Simulation summary

With rev-vdW-DF2, we obtain for H elimination from Mo((CH₃)₃CN)2(N(CH₃)₂)2* to Mo((CH₃)₃CN)2(CH₃NCH₂)(N(CH₃)₂)* + H* on the Mo(110) slab precovered by 4.6 CN species per nm² (supercell area of 1.75 nm²) (remark: the surface itself rearranges; the layer rearranges into a higher form than its reference, and a lower one may exist) a C-H distance in the transition state (breaking bond) of 1.71 Å, a magnitude of the transition state's imaginary frequency (rigid slab) of 740 cm-1, a net Bader charge on the adsorbate in the transition state of -1.46 e and a zero-point correction to the forward barrier of -0.16 eV.
With rev-vdW-DF2, we obtain for the reaction (EtCp)* → cyclo[C(CHCH3)CHCHCHCH]* + H* on Si-terminated NiSi2(111) precovered with 15.6 Si per nm² (1.15 nm² cell) (remark: the surface itself rearranges; the layer rearranges into a lower form than its reference) a C-H distance in the transition state (breaking bond) of 1.90 Å, a magnitude of the transition state's imaginary frequency (rigid slab) of 479 cm-1, a net Bader charge on the adsorbate in the transition state of -1.02 e and a zero-point correction to the forward barrier of -0.19 eV.